HSE06 on r2SCAN geometries run on amorphous InGaZnO4, O atom (bonded to 1 In, 1 Ga and 1 Zn; 3.93 Å from the defect) at an O vacancy (charge +2; the missing O was bonded to 1 In and 2 Ga; nearest metals In at 2.1 Å, Ga at 2.6 Å, Ga at 2.7 Å, Ga at 2.8 Å and Zn at 3.0 Å) (remark: such values missed their lab check; a learned potential made the glass; includes a lasting rearrangement of the glass; the sign means little, as η is near 1) finished: C_Q (e²qQ/h) of ¹⁷O = 4.56 MHz
r2SCAN run on amorphous indium-zinc oxide (2:1 In:Zn), O atom (bonded to 4 In; 3.73 Å from the defect) at interstitial H (charge +1; as a hydroxyl; nearest metals In at 2.4 Å, In at 2.7 Å, In at 2.8 Å, In at 2.9 Å and In at 3.3 Å) (remark: such values missed their lab check; a learned potential made the glass) finished: C_Q (e²qQ/h) of ¹⁷O = -2.48 MHz, η (EFG) = 0.56
r2SCAN run on a-In–Ga–Zn–O with cation ratio In:Ga:Zn = 1:1:4, O atom (bonded to 4 Zn; 3.22 Å from the defect) at an O vacancy (charge 0; the missing O was bonded to 1 In, 1 Ga and 2 Zn; nearest metals Ga at 1.6 Å, Zn at 1.7 Å, In at 2.4 Å, Zn at 2.6 Å and Zn at 3.3 Å) (remark: such values missed their lab check; a learned potential made the glass) finished: C_Q (e²qQ/h) of ¹⁷O = -2.67 MHz, η (EFG) = 0.44
LAK on r2SCAN geometries run on In2O3 in the amorphous state, O atom (bonded to 4 In; 3.87 Å from the defect) at interstitial H (charge -1; as a hydroxyl; nearest metals In at 2.9 Å, In at 2.9 Å, In at 2.9 Å, In at 3.0 Å and In at 3.0 Å) (remark: such values missed their lab check; a learned potential made the glass; it may ionize in a larger cell; metals trap two of the electrons, and in HSE06 such forms are almost never as stable as charge +1; includes a lasting rearrangement of the glass) finished: C_Q (e²qQ/h) of ¹⁷O = 1.30 MHz
LAK on r2SCAN geometries run on a-In–Ga–Zn–O with cation ratio In:Ga:Zn = 4:2:3, O atom (bonded to 1 In and 2 Ga; 3.49 Å from the defect) at an O vacancy holding two H (charge +2; as one H on metal and a hydroxyl; the missing O was bonded to 2 In and 2 Ga; nearest metals Ga at 1.8 Å, Ga at 2.2 Å, In at 2.4 Å, In at 2.5 Å and Zn at 3.5 Å) (remark: such values missed their lab check; a learned potential made the glass) finished: C_Q (e²qQ/h) of ¹⁷O = 5.31 MHz
LAK on r2SCAN geometries run on amorphous In-Ga-Zn oxide (In:Ga:Zn = 3:2:1), O atom (bonded to 3 In and 1 Ga at 2.00 to 2.20 Å), defect-free, quenched sample 2 (remark: such values missed their lab check; a learned potential made the glass) finished: C_Q (e²qQ/h) of ¹⁷O = 1.89 MHz
LAK on r2SCAN geometries run on amorphous indium-zinc oxide (1:1 In:Zn), O atom (bonded to 2 In and 1 Zn; 3.38 Å from the defect) at an O vacancy (charge +2; the missing O was bonded to 3 In and 1 Zn; nearest metals Zn at 2.1 Å, In at 2.2 Å, In at 2.5 Å, In at 2.7 Å and Zn at 3.4 Å) (remark: such values missed their lab check; a learned potential made the glass) finished: C_Q (e²qQ/h) of ¹⁷O = 4.94 MHz
HSE06 on r2SCAN geometries run on a-In–Ga–Zn–O with cation ratio In:Ga:Zn = 1:3:6, O atom (bonded to 1 In, 1 Ga and 2 Zn at 1.87 to 2.22 Å), undefected host, quenched structure no. 4 (remark: such values missed their lab check; a learned potential made the glass) finished: C_Q (e²qQ/h) of ¹⁷O = 2.17 MHz
HSE06 on r2SCAN geometries run on a-In–Ga–Zn–O with cation ratio In:Ga:Zn = 1:3:2, O atom (bonded to 1 In, 1 Ga and 1 Zn; 2.77 Å from the defect) at an O vacancy holding one H (charge -1; as H on metal; the missing O was bonded to 1 Ga and 3 Zn; nearest metals Ga at 1.6 Å, Zn at 1.6 Å, Ga at 2.0 Å, Ga at 3.2 Å and Ga at 3.3 Å) (remark: such values missed their lab check; a learned potential made the glass; it may ionize in a larger cell; metals trap two of the electrons, and in HSE06 such forms are almost never as stable as charge +1) finished: C_Q (e²qQ/h) of ¹⁷O = 4.24 MHz
LAK on r2SCAN geometries run on amorphous indium-gallium oxide (1:2 In:Ga), O atom (bonded to 3 Ga; to 1 In and 2 Ga without the defect; 2.38 Å from the defect) at an O vacancy holding two H (charge +2; as one H on metal and a hydroxyl; the missing O was bonded to 4 Ga; nearest metals Ga at 1.8 Å, Ga at 2.0 Å, Ga at 2.2 Å, Ga at 2.2 Å and Ga at 3.3 Å) (remark: such values missed their lab check; a learned potential made the glass) finished: C_Q (e²qQ/h) of ¹⁷O = -3.36 MHz
LAK on r2SCAN geometries run on a-In–Ga–Zn–O with cation ratio In:Ga:Zn = 1:2:1, O atom (bonded to 1 In and 2 Ga; 2.18 Å from the defect) at interstitial H (charge +1; as a hydroxyl; nearest metals Ga at 2.4 Å, Ga at 2.4 Å, Zn at 2.4 Å, Ga at 2.7 Å and Zn at 2.9 Å) (remark: such values missed their lab check; a learned potential made the glass) finished: C_Q (e²qQ/h) of ¹⁷O = 4.20 MHz
HSE06 on r2SCAN geometries run on amorphous indium-gallium oxide (3:1 In:Ga), O atom (bonded to 4 In; 3.26 Å from the defect) at an O vacancy holding one H (charge +1; as H on metal; the missing O was bonded to 3 In; nearest metals In at 2.0 Å, In at 2.1 Å, In at 2.2 Å, In at 3.7 Å and In at 3.7 Å) (remark: such values missed their lab check; a learned potential made the glass) finished: C_Q (e²qQ/h) of ¹⁷O = 2.07 MHz